Computed values

| Formula | Space group | System | Functional | Remark | ΔEf [eV/atom] |
|---|---|---|---|---|---|
| CuSn3O4 | I4mm | - | rev-vdW-DF2 | - | -1.20 |
| InScTe3 | Cm | sheet, 1 layer | SevenNet-l3i5+D3(BJ) (machine-learned potential) | - | -0.64 |
| cubic Y₄P₃S | Pm3̄m | - | SevenNet-0 (machine-learned potential) | - | -1.79 |
| LaSc2BiO6 | Pmm2 | - | MACE-MPA-0 (machine-learned potential) | - | -3.04 |
| tetragonal Zn₆S₅Se | P4̄m2 | - | PBE+D3 | doubtful: it includes the strain energy of another functional's geometry | -0.86 |
| ScIn5Y2N8 | Pm | - | optB88-vdW | doubtful: it includes the strain energy of another functional's geometry | -0.83 |
| monoclinic tantalum molybdenum nitride TaMo₃N₄ | C2/m | - | PET-OMat-S (machine-learned potential) | - | -0.62 |
| rhombohedral WSeTe | R3m | - | PBE+D3(BJ) | - | -0.29 |
| Ga4AlAs5 | R3m | - | PET-OMat-S (machine-learned potential) | - | -0.36 |
| rhombohedral ordered Ge₁.₅Si₁.₅N₄ | R3̄m | - | revPBE | - | -0.31 |
| rhombohedral ordered HgSe₀.₄Te₀.₆ | R3m | - | PBEsol | - | -0.14 |
| rhombohedral ordered Hf₀.₈Ti₀.₂N | R3̄m | - | LDA | doubtful: it includes the strain energy of another functional's geometry | -2.38 |